1. VMnRu2 (space group P4/mmm): PBEsol elastic stiffness constant C<sub>12</sub> 124.4 GPa, elastic stiffness constant C<sub>13</sub> 220.6 GPa, elastic stiffness constant C<sub>33</sub> 346.8 GPa, elastic stiffness constant C<sub>44</sub> 156.6 GPa, maximum atom-resolved spin moment 3.055 Bohr magnetons, Hill-averaged Poisson ratio 0.306
2. ScNiCoIn (space group F-43m): GAM elastic stiffness constant C<sub>12</sub> 67.58 GPa, elastic stiffness constant C<sub>44</sub> 91.22 GPa, maximum atom-resolved spin moment 1.147 Bohr magnetons, Hill-averaged Poisson ratio 0.212, longitudinal sound speed in the polycrystalline material 5.240 km/s, transverse acoustic velocity v<sub>T</sub> in polycrystalline form 3.167 km/s
3. MnRhPtZn (space group F-43m, cubic): PBEsol elastic stiffness constant C<sub>12</sub> 173.5 GPa, elastic stiffness constant C<sub>44</sub> 125.4 GPa, maximum atom-resolved spin moment 3.510 Bohr magnetons, Hill-averaged Poisson ratio 0.319, longitudinal sound speed in the polycrystalline material 4.974 km/s, transverse acoustic velocity v<sub>T</sub> in polycrystalline form 2.564 km/s
4. Mn<sub>2</sub>OsSn (space group F-43m, cubic): PBEsol (remark: doubtful) elastic stiffness constant C<sub>12</sub> 164.1 GPa, elastic stiffness constant C<sub>44</sub> 130.2 GPa, maximum atom-resolved spin moment 3.041 Bohr magnetons, Hill-averaged Poisson ratio 0.301, longitudinal sound speed in the polycrystalline material 5.123 km/s, transverse acoustic velocity v<sub>T</sub> in polycrystalline form 2.735 km/s
5. Fe2CoSn (space group F-43m): PBEsol elastic stiffness constant C<sub>12</sub> 163.7 GPa, elastic stiffness constant C<sub>44</sub> 111.4 GPa, maximum atom-resolved spin moment 2.727 Bohr magnetons, Hill-averaged Poisson ratio 0.335, longitudinal sound speed in the polycrystalline material 5.435 km/s, transverse acoustic velocity v<sub>T</sub> in polycrystalline form 2.707 km/s
6. PtFe<sub>2</sub>Ni (space group R-3m, rhombohedral): PBEsol elastic stiffness constant C<sub>12</sub> 152.7 GPa, elastic stiffness constant C<sub>13</sub> 131.3 GPa, elastic stiffness constant C<sub>33</sub> 389.4 GPa, elastic stiffness constant C<sub>44</sub> 76.42 GPa, maximum atom-resolved spin moment 2.727 Bohr magnetons, Hill-averaged Poisson ratio 0.309
7. XA-type Mn<sub>2</sub>FeAl: PBEsol (remark: doubtful) elastic stiffness constant C<sub>12</sub> 145.6 GPa, elastic stiffness constant C<sub>44</sub> 121.7 GPa, maximum atom-resolved spin moment 2.290 Bohr magnetons, Hill-averaged Poisson ratio 0.299, longitudinal sound speed in the polycrystalline material 6.322 km/s, transverse acoustic velocity v<sub>T</sub> in polycrystalline form 3.385 km/s
8. NiCo<sub>2</sub>Pd (space group P4mm, tetragonal): PBEsol elastic stiffness constant C<sub>12</sub> 102.0 GPa, elastic stiffness constant C<sub>13</sub> 180.1 GPa, elastic stiffness constant C<sub>33</sub> 302.3 GPa, elastic stiffness constant C<sub>44</sub> 138.9 GPa, maximum atom-resolved spin moment 1.788 Bohr magnetons, Hill-averaged Poisson ratio 0.299
9. CuRh2Zn (space group I-4m2): PBEsol elastic stiffness constant C<sub>12</sub> 186.1 GPa, elastic stiffness constant C<sub>13</sub> 182.9 GPa, elastic stiffness constant C<sub>33</sub> 264.4 GPa, elastic stiffness constant C<sub>44</sub> 100.7 GPa, maximum atom-resolved spin moment 0.203 Bohr magnetons, free-carrier plasma energy in the c direction 3.181 eV
10. NbMnRuIr (space group F-43m): PBEsol elastic stiffness constant C<sub>12</sub> 207.1 GPa, elastic stiffness constant C<sub>44</sub> 132.3 GPa, maximum atom-resolved spin moment 3.689 Bohr magnetons, Hill-averaged Poisson ratio 0.329, longitudinal sound speed in the polycrystalline material 5.457 km/s, transverse acoustic velocity v<sub>T</sub> in polycrystalline form 2.757 km/s
11. TiCo<sub>2</sub>Ni (space group P4/mmm, tetragonal): PBEsol elastic stiffness constant C<sub>12</sub> 175.2 GPa, elastic stiffness constant C<sub>13</sub> 172.8 GPa, elastic stiffness constant C<sub>33</sub> 292.1 GPa, elastic stiffness constant C<sub>44</sub> 153.8 GPa, maximum atom-resolved spin moment 0.904 Bohr magnetons, Hill-averaged Poisson ratio 0.286
12. MgMnCo2 (space group P4/mmm): PBEsol elastic stiffness constant C<sub>12</sub> 116.2 GPa, elastic stiffness constant C<sub>13</sub> 113.2 GPa, elastic stiffness constant C<sub>33</sub> 188.2 GPa, elastic stiffness constant C<sub>44</sub> 113.5 GPa, maximum atom-resolved spin moment 1.957 Bohr magnetons, Hill-averaged Poisson ratio 0.266